## YAgSTe (space group R-3m, No. 166)
rev-vdW-DF2 results
volume: 25.4 Å³/atom

## Fe6In2SnSb (space group P-6m2, No. 187), spins ferromagnetic
DFT (PBEsol) results
volume: 15.9 Å³/atom